DFT results

Compound; Symmetry; Case; Functional; Remark; Result
VCo3Zn2; P4/mmm; -; PBEsol+SOC; -; density of states N(E) averaged over approximately EF ± 0.2 eV 0.653 states/eV per atom
NbRu4Mo; P-6m2; -; HISS; -; density of states N(E) averaged over approximately EF ± 0.2 eV 0.229 states/eV per atom
B2 Co2 Y1; Fddd, No. 70; -; r2SCAN+rVV10; -; density of states N(E) averaged over approximately EF ± 0.2 eV 0.419 states/eV per atom
Au1 Mg1 Sr2; Amm2, No. 38; -; MS-B86bl; -; "density of states N(E) averaged over approximately EF ± 0.2 eV 0.695 states/eV per atom; Fermi-surface average of vF 4.209 10⁵ m/s"
Al1 Cu6 Mg1; P-6m2, No. 187; -; DFT-PBEsol; doubtful; density of states N(E) averaged over approximately EF ± 0.2 eV 0.330 states/eV per atom
Ag2 As2 Ba1; I4/mmm, No. 139; in the unit cell of BaAg2Si2; WC; -; density of states N(E) averaged over approximately EF ± 0.2 eV 0.339 states/eV per atom
Mo2BGa; P63/mmc; -; DFT-PBEsol; -; "density of states N(E) averaged over approximately EF ± 0.2 eV 0.534 states/eV per atom; polycrystalline shear modulus in the Voigt-Reuss-Hill approximation 105.0 GPa; isotropic Young's modulus in the Voigt–Reuss–Hill (VRH) scheme 269.6 GPa; elastic constant C11 325.9 GPa; elastic constant C12 111.7 GPa; elastic constant C13 183.2 GPa"
Ba2SrMg; F-43m; -; rMS-RPBEl; doubtful; "density of states N(E) averaged over approximately EF ± 0.2 eV 1.046 states/eV per atom; Fermi-surface average of vF 2.776 10⁵ m/s"
La2 Pd1 Si3; Pmm2, No. 25; -; DFT-HSE06; -; "density of states N(E) averaged over approximately EF ± 0.2 eV 0.262 states/eV per atom; polycrystalline shear modulus in the Voigt-Reuss-Hill approximation 56.55 GPa; isotropic Young's modulus in the Voigt–Reuss–Hill (VRH) scheme 141.7 GPa; Poisson's ratio νH in the Hill approximation 0.252; longitudinal sound velocity vl (polycrystalline) 5.358 km/s; transverse sound velocity vt of the polycrystalline aggregate 3.084 km/s"
Cu1 In1; P63/mmc, No. 194; -; r2SCAN+SOC; -; "density of states N(E) averaged over approximately EF ± 0.2 eV 0.426 states/eV per atom; Fermi-surface average of vF 10.57 10⁵ m/s"
N1 Ti2 Zn1; P63/mmc, No. 194; under uniaxial strain of +2.4% in the [1-100] direction; AM05; -; "density of states N(E) averaged over approximately EF ± 0.2 eV 0.528 states/eV per atom; strain-induced change in total energy 5.748 meV atom⁻¹; uniaxial tensile stress (negative in compression) 6.205 GPa"
Mg1 Ni1 Pt1 Zn1; F-43m, No. 216; -; DFT-HSE06; doubtful: the cells may be in different spin or electronic states, so their differences needn't come from the stated change; "density of states N(E) averaged over approximately EF ± 0.2 eV 0.375 states/eV per atom; Fermi-surface average of vF 6.752 10⁵ m/s"
Cu2 Hf1 Zr1; P4mm, No. 99; -; WC; -; "density of states N(E) averaged over approximately EF ± 0.2 eV 0.565 states/eV per atom; Fermi-surface average of vF 4.755 10⁵ m/s"
Ga1 Ti3; Pm-3n, No. 223; -; DFT-HSE06; -; density of states N(E) averaged over approximately EF ± 0.2 eV 0.898 states/eV per atom
Hf2 N3 Ti1; Immm, No. 71; -; DFT (LDA); -; density of states N(E) averaged over approximately EF ± 0.2 eV 0.382 states/eV per atom
Co1 Hf1 Zn1; Cmcm, No. 63; under uniaxial strain of +1.5% in the [100] direction; rev-vdW-DF2; -; "density of states N(E) averaged over approximately EF ± 0.2 eV 0.556 states/eV per atom; strain-induced change in total energy 1.533 meV atom⁻¹; uniaxial tensile stress (negative in compression) 2.265 GPa"
As1 Bi1 Sb2 Sn2 Zn2; C2, No. 5; -; r2SCAN+SOC; -; density of states N(E) averaged over approximately EF ± 0.2 eV 0.022 states/eV per atom
Au2 Nb5 Ta3; Amm2, No. 38; pressure: 4 GPa; r2SCAN+D3(BJ)-ATM+SOC; -; density of states N(E) averaged over approximately EF ± 0.2 eV 0.868 states/eV per atom
B2 Mo1 Nb1; Amm2, No. 38; -; r2SCAN+SOC; -; "density of states N(E) averaged over approximately EF ± 0.2 eV 0.375 states/eV per atom; Fermi-surface average of vF 5.655 10⁵ m/s"
Hf3 N4 Zr1; Pmm2, No. 25; in the unit cell of Hf3TiN4; DFT-PBEsol; -; density of states N(E) averaged over approximately EF ± 0.2 eV 0.249 states/eV per atom
Cu2 Ge1 S3; Imm2, No. 44; -; vdW-DF-cx; -; density of states N(E) averaged over approximately EF ± 0.2 eV 0.086 states/eV per atom
Ge1 Si3; Cc, No. 9; -; DFT-r2SCAN; -; density of states N(E) averaged over approximately EF ± 0.2 eV 0.061 states/eV per atom
A15 Mo3Sn; Pm-3n; -1% biaxial strain in the (001) plane; TM; -; density of states N(E) averaged over approximately EF ± 0.2 eV 0.587 states/eV per atom
delafossite PtCoO2; -; sheared by +4.5% between the [1-100] and [11-20] axes; DFT-PBEsol; -; "density of states N(E) averaged over approximately EF ± 0.2 eV 0.182 states/eV per atom; Fermi-surface average of vF 5.907 10⁵ m/s; direction-averaged Drude plasma frequency 4.632 eV; direction-averaged ρλ 20.22 10⁻¹⁶ Ω m²; strain-induced change in total energy 6.495 meV atom⁻¹; shear component of the stress tensor 4.707 GPa"